Simulation summary

Within r²SCAN+rVV10, the reaction Si-O + H2 → Si-H + H-O of one molecule with one Si-O bond in porous organosilicate glass (SiCOH) with a CH3:Si ratio of 2:3 (Si₂₇C₁₈O₄₅H₅₄ model) (at one 1.64 Å bond selected for low transition-state and product energies, attacked Si coordinated by 3 O and 1 C, leaving O by 2 Si, Si–O–Si angle 128°) (remark: the glass is a bond-switching model) is found to have a zero-point correction to the energy of the molecule beside the bond before it reacts (relative to the free gas and the empty glass) of 0.09 eV, a zero-point correction to the transition-state energy (relative to the free gas and the empty glass) of 0.11 eV and a zero-point correction to the reaction energy (from the free gas and the empty glass) of 0.23 eV.